DFT results

r2SCAN+rVV10 gives the (110) surface of PtInSn (space group F-43m) a work function φ of 4.6 eV. r2SCAN meta-GGA gives a (102)-oriented surface of chalcopyrite MgSiAs₂ a surface energy σ of 0.8 J/m². RPBE predicts that a (0001)-oriented surface of rhombohedral GeSb (space group R3m) (slab: large) has a DFT-RPBE COOH adsorption energy of 0.12 eV, a DFT-RPBE HCOO adsorption energy of -0.23 eV and an E_ads(COOH) − E_ads(HCOO) (RPBE) of 0.35 eV. HSE06 hybrid DFT gives orthorhombic CaPb₂O₂Br₂ (space group Pnma) a computed energy band gap of 3.0 eV. r2SCAN meta-GGA gives a (311)-oriented surface of cubic MgWO₄ (space group P4̄3m) (remark: may be polar) a surface energy σ of 0.7 J/m². r2SCAN meta-GGA gives rhombohedral ZrTaC₂ (space group R3̄m) a bulk modulus B0 of 282 GPa. r2SCAN+rVV10 gives the (121) surface of LuYS3 (space group Pnma) a surface energy σ of 0.9 J/m². r2SCAN+rVV10 predicts that rhombohedral CsLuO₂ (space group R3̄m) has a formation energy per atom of -2.9 eV atom⁻¹. r2SCAN meta-GGA predicts that Mg15TeSe2S12 (space group Imm2) has a calculated density of 3.09 g/cm³, a signed distance to the hull of all other phases (positive above) of 33 meV per atom and a cohesive energy of 3.86 eV atom⁻¹. r2SCAN meta-GGA predicts that a (201)-oriented surface of tetragonal ordered In₀.₅Al₀.₅As (space group P4̄m2) (remark: may be polar) has a surface energy σ of 0.8 J/m². r2SCAN meta-GGA gives Cu3P (space group I-43d) a shear modulus G of 51 GPa and a Young's modulus E of 136 GPa. r2SCAN meta-GGA gives the (110) surface of Ru2AlSi (space group P4/mmm) a surface energy σ of 2.3 J/m². r2SCAN meta-GGA gives a (001)-oriented surface of tetragonal TlCu₄S₃ (space group P4/mmm) a surface energy σ of 0.2 J/m². r2SCAN meta-GGA predicts that cubic YPa₃N₆ (space group Ia3̄) has a formation energy per atom of -1.9 eV atom⁻¹. r2SCAN meta-GGA gives orthorhombic LaYMgO₄ (space group Pnma) a volume of 13 Å³/atom. r2SCAN meta-GGA predicts that a (010)-oriented surface of monoclinic Sr₂₁Sm₂O₂₄ (space group P2/m) has a surface energy σ of 0.7 J/m².